Task: estimate the hybrid DFT (HSE06) result for monoclinic CaLaO₄ in Cm, No. 8.
Answer: calculated Eg (direct) 1.81 eV

Task: estimate the DFT (r2SCAN) result for the (31-1) surface of Cd2Ge2AsP3 in C2.
Answer: surface formation energy 0.76 J/m2

Task: estimate the DFT (r2SCAN) result for monoclinic NiSc₂Si in P2₁/m, No. 11 (remark: the crystal is unstable).
Answer: energy released on H₂ uptake 2.64 eV per molecule

Q: What does DFT (r2SCAN) give for LaMg2Bi2 in P-3m1?
A: The calculated E_gap is 0.00 eV.